crystal & symmetry & case & method & remark & result \\
\hline
TiPtNiZn & F222 & - & HSE06 & - & atomic volume 13.5 Å³/atom \\
TaZr$_2$Si$_3$C$_6$ & P3m1 & - & PET-MAD-S 1.6 (machine-learned potential) & without LO-TO splitting & maximum zone-center phonon frequency (no LO-TO splitting) 816 1/cm \\
CsLuInF$_7$ & Amm2 & - & r2SCAN & - & density 5.643 g cm⁻³; mean NN distance 2.230 Å; lattice constant a 4.269 Å; b-axis lattice constant 6.772 Å; unit cell dimension c 11.31 Å; average distance from the In site to its 7 nearest neighbors 2.151 Å \\
CsRbOsO$_4$ & I-4 & - & r2SCAN & - & lowest zone-centre optic mode frequency (negative when imaginary) 48.50 1/cm; relative permittivity ε$_r$ (electronic contribution, averaged over directions) 2.376; long-wavelength refractive index n$_∞$ averaged over polarisation directions 1.541 \\
SrCa3Au2Sb2 & P-4m2 & - & SOGGA & - & shear modulus (VRH average) 28.77 GPa; isotropic Young's modulus in the Voigt–Reuss–Hill (VRH) scheme 72.28 GPa; maximum phonon frequency at Γ (simulation cell) 212.2 1/cm; ΔE$_{mix}$ vs. Fm-3m Sr$_2$AuSb and Fm-3m Ca$_2$AuSb 7.753 meV atom⁻¹; Hill-averaged Poisson ratio 0.256; polycrystalline longitudinal sound velocity 3.610 km/s \\
scandium aluminate & R-3 & at the lattice parameters of GaAlO$_3$ & HSE06 & - & calculated bandgap energy 6.67 eV \\
HgSnSe & Cmme & at p = 1.5 GPa & PBEsol & - & atomic volume 24.7 Å³/atom \\
CaC2-III & C2/m & - & evGW0@PBEsol & - & calculated bandgap energy 4.28 eV \\
Ba$_2$HfOS$_3$ & Immm & - & HSE06 & - & atomic volume 24.2 Å³/atom \\
In2GaAsSb2 & P-4m2 & - & PET-MAD-S 1.6 (machine-learned potential) & - & B$_0$ 48 GPa \\
Ca3AgGa2 & P4/mmm & - & LDA & - & atomic volume 22.5 Å³/atom \\
Zr$_3$RuAl$_3$Sn$_2$ & P-62m & - & MACE-MPA-0 (machine-learned potential) & without LO-TO splitting & maximum zone-center phonon frequency (no LO-TO splitting) 325 1/cm \\
ordered BiSBr$_{0.5}$I$_{0.25}$Cl$_{0.25}$ & Fmm2 & - & rev-vdW-DF2 & - & atomic volume 32.4 Å³/atom \\
Sn$_2$O & P-3m1 & - & r2SCAN & - & lowest zone-centre optic mode frequency (negative when imaginary) -190.8 1/cm \\
ordered Si$_{0.3}$Ge$_{0.7}$ & R3m & - & r2SCAN & - & atomic volume 21.9 Å³/atom \\
CsScTe$_2$ & P6$_3$/mmc & - & r²SCAN+D3(BJ) & - & calculated bandgap energy 1.15 eV \\